formula, space group, system, theory, remark, result, measured
polar o-ZrO2 co-doped on the cation sublattice with Zn (3.12%) and Mo (3.12%), -, "zero stress, one Zr30ZnMoO64 special quasirandom structure (SQS)", r²SCAN+rVV10, -, average Bader charge per Zn atom 1.41 e; average Bader charge per Zr atom 2.69 e; average Bader charge per Mo atom 2.85 e; average Bader charge per O atom -1.33 e, -
amorphous InGaZnO4 (a-InGaZnO4), -, "In atom (neighbours O at 2.04, 2.17, 2.18, 2.25, 2.32 and 2.56 Å; nearest metal Zn at 3.12 Å; 5.46 Å from the defect) at an O vacancy (charge +1; the missing O was bonded to 1 Ga and 2 Zn; nearest metals Ga at 1.7 Å, Zn at 2.1 Å, Zn at 2.4 Å, Ga at 3.2 Å and Ga at 3.4 Å)", r2SCAN meta-GGA, a learned potential made the glass; it may ionize in a larger cell; this form is never the stable one in HSE06, s contribution to the local spin moment in the PAW sphere 0.003 electrons; p-projected spin density integrated over the atomic PAW sphere 0.001 electrons; d component of the site-projected spin magnetisation (PAW sphere) 0.000 electrons, -
substitutional F on the O site in amorphous In-Zn-O (In:Zn = 5:1), -, "O site, pre-defect bonds to In of 2.09/2.10/2.16 Å, EF = EC, vs. ½F2 and ½O2", HSE06 hybrid DFT, a learned potential made the glass; not checked against measurements; one site in one model; may include the glass's own relaxation, "defect formation energy, q = +1 -1.36 eV", -
copper, Fm-3m, "complex formed by two interstitial boron atoms, 108-atom host supercell", r2SCAN meta-GGA, "not checked against measurements; the lone B has another site of nearly the same energy; the interaction reaches far, so further shells and periodic images may matter", "binding energy (most stable structure identified, positive for attraction and negative for repulsion) 0.363 eV", -
clean β-Si3N4(0001), -, "reaction Hf(NMe2)3* → Hf(NMe2)2* + NMe2* (further dissociation; following Hf(NMe2)4 → Hf(NMe2)3* + NMe2*; the grafted Hf is bonded to one N of the surface), surface cell area 1.50 nm²", ωB97M-V//r²SCAN+rVV10, not checked against measurements; a lower path may exist; other bonds change too, "activation energy from the start of the reaction path 4.12 eV; reverse activation barrier Ea(rev) 2.66 eV; overall activation energy, largest rise from any state to a later one 4.12 eV", -
RhOCp adsorbed on Rh(111), -, -, rev-vdW-DF2, -, net Bader charge of the adsorbate -0.29 e; ΔΦ_ads at an area of 1.01 nm² per adsorbate -1.11 eV; harmonic ν_max of the adsorbate 3156 1/cm, -
"Pd(110) slab, initially bare, with Cl surface coverage of 14.0 atoms per square nanometre", -, "reaction HCl(g) → Cl(surface) + 1/2 H2(g), surface unit cell of 0.86 nm²", rev-vdW-DF2//r²SCAN+rVV10, "r2SCAN+rVV10 missed its lab check; a rebuilt layer, which a real surface needn't reach; its electronic state is in doubt; r2SCAN+rVV10's magnetism here may be an artefact", mean energy change of the reaction on going from zero to this coverage -0.44 eV, -
"Pd single atom on free-standing 1L 1H-MoS2 with an opposite-face S divacancy at minimum separation, at 2% biaxial tensile strain", -, in its adsorbed configuration, r²SCAN+rVV10, this method missed its lab check, out-of-plane distance from the center plane of the sheet 1.97 Å, -
α-cristobalite SiO2(101) with 4.9 single silanols per nm², -, "C atom (in C7H15N2, which has no bond to the surface; bonded to 3 H and C; one of 2 alike) of reacted N,N'-dimethyl-2,4-pentanediimine (enamine) (turned into C7H15N2 (with H from the slab, with no bond to the surface)), coverage 0.61 per nm²", PBEsol ΔSCF on r²SCAN+rVV10 geometries, "its lab check passed, but had no case like this; other products may be lower", carbon 1s ionisation energy referred to the adsorbate-free surface's vacuum level after calibration against a single measured line 291.10 eV, -
gallium nitride, -, "V_Ga defect, charge -2, spin 1/2, about Cs symmetry, nucleus: Ga with 4 N at 1.85 to 1.98 Å, 3.86 Å from the atom with the most spin, mean of 2 alike", DD-PBE0 on HSE06 geometries, the isotropic part lacks core polarization, "A_iso(⁶⁹Ga) -5.35 MHz; b(⁶⁹Ga) (axial hf term, A∥ = a + 2b) 0.28 MHz", -
amorphous hydrogenated silicon carbonitride (a-SiCN:H) containing 39 at.% hydrogen (Si36N22C28H54 model), -, "reaction Si-N + NH3 → Si-NH2 + H-N of one molecule with one Si-N bond, for the bond with the lowest-lying transition state identified", PBE0-D3(BJ) on r²SCAN+rVV10 geometries, "barely checked against measurements; the glass is a bond-switching model; probably about 0.2 eV too low, to judge by coupled cluster on molecules", Ea (from the molecule's lowest state next to the bond) 1.15 eV, -
4H-silicon carbide, -, "Sc_Si defect, energetically preferred configuration in each charge state", DD-r²SCAN, not checked against measurements, (0/-1) level relative to the valence band maximum 0.66 eV; pressure coefficient of ε(0/-1) − EV 4 meV/GPa; ∂(E_CBM − ε(0/-1))/∂P -1 meV/GPa, "SiC (phase not stated): defect level above the valence band = 0.5 eV (for Sc, acceptor, thermal activation energy at low concentration)"